DFT results

According to PET-OMat-S (machine-learned potential), Ti2TaNbRu4 (P4/mmm) has a formation energy from the elements of -0.48 eV atom⁻¹.